According to r²SCAN+rVV10, Br<sub>6</sub>SnTl<sub>2</sub> (I4/m, #87) has an energy of formation of -0.9 eV per atom.

At the r2SCAN meta-GGA level, Al<sub>4</sub>Au<sub>3</sub>InSr<sub>2</sub> (P-4m2, #115) shows a colour CIELAB (L*) of 82, a colour CIELAB (a*) of 0.00, a colour CIELAB (b*) of 9 and a colour CIELAB (C*) of 9.